DFT results

[rev-vdW-DF2] (101)-oriented alpha-cristobalite SiO₂ with 4.9 Q3 Si-OH surface sites per nm², band of the antisymmetric deformation of CH3 bonded to C (12 modes per cell) at the reacting site after the step O-H* + Mo(NtBu)2(NMe2)2 → O-Mo(NtBu)2(NMe2)* + HNMe2, cell covering 1.6 square nanometres (remark: not checked against measurements; the product may have lower forms): absolute IR intensity A per cell (E-field perpendicular to the surface) = 14 km/mol
[r2SCAN+rVV10] otherwise H-covered Si(001)-2×1, band of the antisymmetric Sn-H stretch of SnH3 bonded to Ge (2 modes per cell) at the reacting site after the step SnH4(g) → SnH3* + H* (at the two atoms of one dimer (bare Ge and bare Ge)), 2.4 nm² cell (remark: not checked against measurements; this method's intensities are noisy on Si and Ge, and weak ones by twofold or more; the product may have lower forms): absolute IR intensity A per cell (E-field perpendicular to the surface) = 27 km/mol
[GGA-PBEsol] a-Si₃N₄ with 4.3 NH₂ sites/nm² and 4.3 NH sites/nm², band of the symmetric N-H stretch of hydrogen-bonded NH2 bonded to Si (mixed with the antisymmetric N-H stretch of weakly hydrogen-bonded NH2 bonded to Si; one mode per cell), cell covering 1.2 square nanometres (remark: not checked against measurements; one small patch, and a learned potential made the glass): absolute IR intensity A per cell (E-field perpendicular to the surface) = 2.2 km/mol